{"compound": "LuInO3", "space_group": "R-3", "method": "DFT (PBEsol)", "energy of formation [eV/atom]": -2.61}
{"compound": "SnSi7", "space_group": "Pmm2", "system": "on the lattice of GeSi7", "method": "GFN1-xTB (tight binding)", "bulk modulus [GPa]": 99}
{"compound": "Al3As5Ga3Sb", "space_group": "P3m1, no. 156", "system": "(0001) in-plane biaxial strain of -2%", "method": "PET-OMat-S (machine-learned potential)", "remark": "without LO-TO splitting", "top optical phonon [cm-1]": 369}
{"compound": "Ag2CoSn", "space_group": "Fm-3m", "method": "DFT-LDA", "remark": "doubtful", "density of states within about 0.2 eV of the Fermi level [states/eV per atom]": 1.035, "mean Fermi velocity [10⁵ m/s]": 3.115, "spin polarisation near the Fermi level [%]": -56.42}
{"compound": "hexagonal tungsten carbide", "system": "(0001) in-plane biaxial strain of -3%", "method": "DFT (PBEsol)", "remark": "without LO-TO splitting", "top optical phonon [cm-1]": 655}
{"compound": "rutile magnesium fluoride", "system": "(001) plane strained biaxially by +1%, remaining dimensions unchanged", "method": "DFT (PBEsol)", "static permittivity": 5.4, "experiment": "unstrained MgF2 (P42/mnm): static permittivity 5.5"}
{"compound": "ordered Cd0.5Zn0.5S0.5Se0.5", "space_group": "P3m1, no. 156", "system": "-2.4% [0001] uniaxial strain", "method": "Stillinger-Weber (force field)", "energy relative to the unstrained cell [meV/atom]": 4.429, "uniaxial stress, positive in tension [GPa]": -2.481}
{"compound": "lanthanum hexaboride", "space_group": "Pm-3m, no. 221", "system": "at 10 GPa", "method": "DFT (PBEsol)", "density of states within about 0.2 eV of the Fermi level [states/eV per atom]": 0.118}